Simulation summary

## wurtzite zinc monoxide in P6_3mc, Zn vacancy, charge 0, spin 1, about Cs symmetry, nucleus: O with 3 Zn at 1.89 to 1.90 Å, 3.51 Å from the atom with the most spin
r2SCAN on HSE06 geometries results
remark: in a test radical the isotropic part was over 25% off the all-electron value
isotropic hyperfine parameter a for ¹⁷O: -8.40 MHz
A_dip(¹⁷O) (A∥ = A_iso + 2A_dip): -8.54 MHz

## α-Al2O3 in R-3c, P on Al's site, charge +1, spin 1/2, about C3 symmetry, nucleus: O with 4 Al at 1.85 to 1.97 Å, 4.88 Å from the atom with the most spin, mean of 3 alike
PBEsol on HSE06 geometries results
remark: this charge is never the stable one
isotropic hyperfine parameter a for ¹⁷O: -4.88 MHz
A_dip(¹⁷O) (A∥ = A_iso + 2A_dip): -1.08 MHz
oxygen-17 quadrupole coupling constant (QCC): 2.37 MHz
Voronoi atomic spin population ρ: 0.007 electrons

## α-quartz SiO2 in P3221, vacancy of O, charge -1, spin 1/2, about C1 symmetry, nucleus: O with 2 Si at 1.60 to 1.70 Å, 3.8 Å from the atom with the most spin
HSE06 results
remark: a lower, rearranged state exists
isotropic hyperfine parameter a for ¹⁷O: -64.7 MHz
A_dip(¹⁷O) (A∥ = A_iso + 2A_dip): -12.2 MHz
oxygen-17 quadrupole coupling constant (QCC): -4.25 MHz
nuclear quadrupole coupling asymmetry η: 0.46
Voronoi atomic spin population ρ: 0.080 electrons
local s-channel spin population (PAW-sphere projection): 0.007 electrons

## monoclinic HfO2 in P21/c, Co on Hf's site, charge +2, spin 3/2, about C1 symmetry, nucleus: O with 3 Hf at 2.13 to 2.20 Å, 2.9 Å from the atom with the most spin
PBEsol on HSE06 geometries results
remark: a lower, rearranged state exists; the ground state is unsure; another electronic state than HSE06's
isotropic hyperfine parameter a for ¹⁷O: -7.75 MHz
A_dip(¹⁷O) (A∥ = A_iso + 2A_dip): -25.9 MHz
oxygen-17 quadrupole coupling constant (QCC): -6.71 MHz
Voronoi atomic spin population ρ: 0.513 electrons

## ordered Hf0.5Zr0.5O2 in Pc, Al at the Hf position, polar orthorhombic phase, Hf and Zr in alternate (001) planes, charge +1, spin 1, about C1 symmetry, nucleus: O with 2 Hf at 2.09 to 2.19 Å, 1 Zr at 2.23 Å and 1 O at 2.26 Å, 4.97 Å from the atom with the most spin
PBEsol on HSE06 geometries results
remark: a lower, rearranged state exists
isotropic hyperfine parameter a for ¹⁷O: -18.9 MHz
A_dip(¹⁷O) (A∥ = A_iso + 2A_dip): -26.0 MHz
oxygen-17 quadrupole coupling constant (QCC): -4.08 MHz
Voronoi atomic spin population ρ: 0.333 electrons

## rutile titanium(IV) oxide, W at the Ti position, charge +1, spin 1/2, about D2h symmetry, nucleus: O with 3 Ti at 1.94 to 1.99 Å, 3.49 Å from the atom with the most spin, mean of 4 alike
PBEsol on HSE06 geometries results
isotropic hyperfine parameter a for ¹⁷O: -0.84 MHz
A_dip(¹⁷O) (A∥ = A_iso + 2A_dip): -0.10 MHz
oxygen-17 quadrupole coupling constant (QCC): 0.95 MHz
Voronoi atomic spin population ρ: -0.001 electrons

## β-gallium sesquioxide in C2/m, N-N pair (N_O–N_O), charge -1, spin 1/2, on the O site with 3 Ga at a mean 1.87 Å and the O site with 3 Ga at a mean 1.87 Å, about C2h symmetry, nucleus: O with 3 Ga at 1.83 to 1.97 Å, 2.95 Å from the atom with the most spin, mean of 4 alike
DD-PBE0 on HSE06 geometries results
remark: this charge is never the stable one
isotropic hyperfine parameter a for ¹⁷O: -1.03 MHz
A_dip(¹⁷O) (A∥ = A_iso + 2A_dip): -0.99 MHz
oxygen-17 quadrupole coupling constant (QCC): 5.07 MHz
Voronoi atomic spin population ρ: 0.004 electrons

## InGaZnO4 (indium gallium zinc oxide) in P2/m, vacancy-Si pair (V_Ga–Si_Ga), Ga and Zn ordered in rows, charge -1, spin 1/2, about C1 symmetry, nucleus: O with 3 In at 2.09 to 2.11 Å, 3.17 Å from the atom with the most spin
r2SCAN on HSE06 geometries results
remark: this charge is never the stable one; in a test radical the isotropic part was over 25% off the all-electron value
isotropic hyperfine parameter a for ¹⁷O: -8.54 MHz
A_dip(¹⁷O) (A∥ = A_iso + 2A_dip): -7.63 MHz

## HfSiO4 in I41/amd, Al on Si's site, charge +1, spin 1, about C2 symmetry, nucleus: O with 1 Si at 1.63 Å and 2 Hf at 2.13 to 2.27 Å, 2.77 Å from the atom with the most spin, mean of 2 alike
PBEsol on HSE06 geometries results
remark: a lower, rearranged state exists; not a gapped ground state in this method
isotropic hyperfine parameter a for ¹⁷O: -1.15 MHz
A_dip(¹⁷O) (A∥ = A_iso + 2A_dip): -3.17 MHz
oxygen-17 quadrupole coupling constant (QCC): -2.30 MHz
Voronoi atomic spin population ρ: 0.040 electrons